Computed values

ordered PbSi2.5Ge2.5 (space group Pm), m/n superlattice, m = 1, n = 1 / DFT (PBEsol) / formation enthalpy 0.18 eV per atom
Fe2ZnSi (space group P4/mmm) / PET-OMat-S (machine-learned potential) / formation enthalpy -0.18 eV per atom
RhAl2 (space group Fm-3m) / r2SCAN meta-GGA / mean density of states in a window of roughly ±0.4 eV centred on EF 0.432 states/eV per atom
FeNi4Pt (space group Amm2) / PET-OMat-S (machine-learned potential) / cell volume per atom 11.8 A^3/atom
Zr6MnInBi (space group P-6) / MACE-MPA-0 (machine-learned potential) / cell volume per atom 22.2 A^3/atom
niobium monocarbide (space group P-6m2) / PBEsol+DMFT / largest long-lived d-shell local moment in the paramagnetic state 0.128 μ_B / highest instantaneous on-site magnetic moment of the d electrons 1.659 μ_B / mass enhancement m*/m 1.081
NbSeS (space group P-3m1), m/n superlattice, m = 2, n = 2 / r2SCAN+D3(BJ) / mean density of states in a window of roughly ±0.4 eV centred on EF 0.535 states/eV per atom
Sc2Ni8ZnAu (space group P-4m2), 1 + 1 superlattice / AM05 / mean density of states in a window of roughly ±0.4 eV centred on EF 0.916 states/eV per atom